Computed values

With DFT (r2SCAN), we obtain for RbCa2Cl5 in Immm (at 3 GPa) a static dielectric constant of 6. Measurements on SiC (15R, R3m) at ambient pressure find a static permittivity of 9.66 (in the basal plane, 300 K). With DFT-PBEsol, we obtain for 15R-silicon carbide in R3m (external pressure of 20 GPa) a static dielectric constant of 10.